Computed values

isolated H atom on suspended monolayer h-BN with one B monovacancy, at its landing site / HSE06-D3(BJ) on r²SCAN+rVV10 geometries / m_opp,max within the PAW sphere 0.61 Bohr magnetons / largest site-projected magnetic moment, absolute value within its PAW sphere 0.61 Bohr magnetons / computed occupied–unoccupied gap at the Brillouin-zone centre (71-atom periodic sheet) 2.44 eV